ordered Ga0.2Al0.8Sb (I-4), neutral vacant Sb site (Va_Sb) (next to 3 Al and 1 Ga), 30-atom simulation cell, with respect to the elemental phases | r²SCAN (remark: doubtful: it includes the strain energy of another functional's geometry) | defect formation energy 3.86 eV
Ir1 Mg1 Sc2(110) slab (P4/mmm), d_slab = 13.2 Å | HSE | computed band gap 0.00 eV
Ba3 Fe2 O9 Ru1 (P-3m1), Co at the Fe position (Co_Fe), 1 of 4 replaced | r²SCAN | substitution energy 1.51 eV
Mg2V2O7 (magnesium pyrovanadate) (C2/m) | MS1 | computed band gap 3.02 eV